{"compound": "alpha-Al₂O₃", "system": "interstitial tungsten, total magnetic moment 0 μB for q = +4 and 1 μB for q = +3", "method": "HISS", "remark": "the same atoms are lower as another defect; a lower electronic state was found; one charge is never the lowest (negative U); the spin is unsure; it has rearranged away from the named sites; such values missed their lab check", "PL FWHM (0 K, electron capture, initial charge +4) [eV]": 0.63, "emission linewidth at 0 K for hole capture by the +3 charge state [eV]": 0.64}
{"compound": "monoclinic HfO₂", "space_group": "#14", "system": "carbon-silicon pair (C_{O}–Si_{Hf}), O site, CN = 4 (Hf), d_avg = 2.20 Å, M = 1 μB (q = -1), 0 μB (q = -2)", "method": "DD-r²SCAN", "remark": "one charge is never the lowest (negative U); such values missed their lab check", "PL FWHM (0 K, electron capture, initial charge -1) [eV]": 0.52}